First-principles data

compound; space group; case; method; remark; result
CaNi2Cu4; I4/mmm; -; HSE12; -; electronic density of states near the Fermi level (within about 0.2 eV) 0.281 states/eV per atom
MgCo4Sn6; I-42m; (001) surface, 4.7 Å film; DFT (r2SCAN); doubtful; electronic density of states near the Fermi level (within about 0.2 eV) 0.980 states/eV per atom
Ca3Mg4Sc; P4/mmm; (110) surface, 8.0 Å film; MS-B86bl; -; electronic density of states near the Fermi level (within about 0.2 eV) 1.068 states/eV per atom
Al2 In1 Ni3 (110) surface; P4/mmm; film thickness 4.1 Å; hybrid DFT (HSE06); -; electronic density of states near the Fermi level (within about 0.2 eV) 0.545 states/eV per atom
Ga3 Pt1 Ru2 (010) surface; Cmmm; film thickness 12.7 Å; DFT (r2SCAN); -; electronic density of states near the Fermi level (within about 0.2 eV) 0.387 states/eV per atom
Al5 Ni4 Ru1 (110) surface; P4/mmm; film thickness 6.2 Å; GAM; -; electronic density of states near the Fermi level (within about 0.2 eV) 0.566 states/eV per atom
Rh1 Ta1 (001) surface; P2/m; film thickness 18.1 Å; optB86b-vdW; -; electronic density of states near the Fermi level (within about 0.2 eV) 0.913 states/eV per atom
Y2PdGe; P21/m; (100) surface, 10.8 Å film; hybrid DFT (HSE06); -; electronic density of states near the Fermi level (within about 0.2 eV) 0.159 states/eV per atom
Ir2CoZn; -; (110) film, about 8 Å thick; DFT (LDA); -; "electronic density of states near the Fermi level (within about 0.2 eV) 1.304 states/eV per atom; spin polarization P close to the Fermi level -22.93 %; largest atomic spin magnetic moment 1.300 μB"
Al5 Co4 Mn1 (110) surface; P4/mmm; film thickness 4.0 Å; hybrid DFT (HSE06); -; "electronic density of states near the Fermi level (within about 0.2 eV) 0.204 states/eV per atom; spin polarization P close to the Fermi level 1.87 %; largest atomic spin magnetic moment 3.984 μB"
CaAg2In; -; (10-10) film, about 8 Å thick (on the ordered crystal's own axes); HISS; -; electronic density of states near the Fermi level (within about 0.2 eV) 0.461 states/eV per atom
Rh1 Sr1 Zn1 (100) surface; P4/nmm; film thickness 11.2 Å; TM; doubtful; electronic density of states near the Fermi level (within about 0.2 eV) 0.533 states/eV per atom